DFT results

When MgCdZn2O4 (Pm) is calculated with MACE-MPA-0+D3(BJ) (machine-learned potential), the formation energy referenced to the P3m1 phases of CdZnO2 and MgZnO2 is 0.371 meV/atom.